DFT results

[r²SCAN+U] Y2MgVO6 (C2/m): electron DOS effective mass = 6.0 mₑ, conduction-band effective DOS at room temperature = 3.7e+20 per cm³, CB1–CB2 separation within the CBM spin channel = 0.07 eV, hole effective mass mp* = 18 mₑ, density-of-states mass md* for holes = 18 mₑ, Nv at room temperature = 1.9e+21 per cm³